- CaRuCu [Imma, orthorhombic]: r2SCAN average Bader charge of Ca 1.30 e, average Bader charge of Ru -0.87 e, average Bader charge of Cu -0.43 e
- Mg₁₄TiCu [Amm2, orthorhombic]: r2SCAN average Bader charge of Mg 0.62 e, average Bader charge of Ti -3.71 e, average Bader charge of Cu -3.69 e
- RbAgZrSe₃ [P2₁/m, monoclinic]: r2SCAN+rVV10 average Bader charge of Rb 0.81 e, average Bader charge of Ag 0.17 e, average Bader charge of Zr 2.04 e, average Bader charge of Se -1.01 e
- D022-ScAl3 [I4/mmm]: r2SCAN average Bader charge of Sc 1.31 e, average Bader charge of Al -0.44 e
- HoTe₂O₅Cl [P1̄, triclinic]: r2SCAN+rVV10 average Bader charge of Ho 2.27 e, average Bader charge of Te 2.40 e, average Bader charge of Cl -0.70 e, average Bader charge of O -1.27 e
- Hf₅Pd₉P₇ [Amm2, orthorhombic]: r2SCAN average Bader charge of Hf 1.81 e, average Bader charge of Pd -0.29 e, average Bader charge of P -0.92 e
- Cs2PaOBr5 [I4mm]: r2SCAN+rVV10 average Bader charge of Cs 0.87 e, average Bader charge of Pa 2.59 e, average Bader charge of O -1.05 e, average Bader charge of Br -0.66 e
- MoCr₁₀C₃ [Fm3̄m, cubic]: r2SCAN average Bader charge of Mo 0.03 e, average Bader charge of Cr 0.53 e, average Bader charge of C -1.76 e
- Mn₆RhPt [P4/mmm, tetragonal]: r2SCAN average Bader charge of Mn 0.46 e, average Bader charge of Rh -1.19 e, average Bader charge of Pt -1.59 e
- Pt₂ZnAl₂ [P3̄m1, trigonal]: r2SCAN average Bader charge of Pt -2.34 e, average Bader charge of Zn 0.55 e, average Bader charge of Al 2.07 e
- titanium monoxide [P1, triclinic]: r2SCAN+U average Bader charge of Ti 1.40 e, average Bader charge of O -1.40 e
- Ba₃Nb₂O₇ [I4/mmm, tetragonal]: r2SCAN average Bader charge of Ba 1.54 e, average Bader charge of Nb 2.46 e, average Bader charge of O -1.36 e
- Sr6AlMo3O14 [C2]: r2SCAN+U average Bader charge of Sr 1.60 e, average Bader charge of Al 2.59 e, average Bader charge of Mo 2.40 e, average Bader charge of O -1.39 e
- Fe₄GeO₈ [C2/m, monoclinic]: r2SCAN+U average Bader charge of Fe 1.89 e, average Bader charge of Ge 2.53 e, average Bader charge of O -1.26 e
- Nb₂CrFe [P4/mmm, tetragonal]: r2SCAN average Bader charge of Nb 0.56 e, average Bader charge of Cr -0.31 e, average Bader charge of Fe -0.82 e
- barium hexafluoroantimonate [P1̄, triclinic]: r2SCAN+rVV10 average Bader charge of Ba 1.79 e, average Bader charge of Sb 3.39 e, average Bader charge of F -0.72 e
- Tb2Sn2O7 [Fd-3m]: r2SCAN average Bader charge of Tb 2.24 e, average Bader charge of Sn 2.58 e, average Bader charge of O -1.38 e
- LaRhAsN [P4/nmm, tetragonal]: r2SCAN average Bader charge of La 1.76 e, average Bader charge of Rh -0.34 e, average Bader charge of As 0.24 e, average Bader charge of N -1.65 e
- C₁₀H₉CuN₃O₆PV [P1̄, triclinic]: r2SCAN+rVV10 average Bader charge of H 0.15 e
- Sr₂PdCuGa₄ [Amm2, orthorhombic]: r2SCAN average Bader charge of Sr 1.35 e, average Bader charge of Pd -1.05 e, average Bader charge of Cu -0.60 e, average Bader charge of Ga -0.26 e
- ScAg₄ [I4/m, tetragonal]: r2SCAN average Bader charge of Sc 1.59 e, average Bader charge of Ag -0.40 e
- Ca₂WO₅ [P2₁/c, monoclinic]: r2SCAN average Bader charge of Ca 1.61 e, average Bader charge of W 3.14 e, average Bader charge of O -1.27 e
- K₂UTiS₆ [Cm, monoclinic]: r2SCAN average Bader charge of K 0.85 e, average Bader charge of U 2.16 e, average Bader charge of Ti 1.87 e, average Bader charge of S -0.96 e
- PbYbCuSe3 [Cmcm]: r2SCAN average Bader charge of Pb 1.06 e, average Bader charge of Yb 1.70 e, average Bader charge of Cu 0.34 e, average Bader charge of Se -1.03 e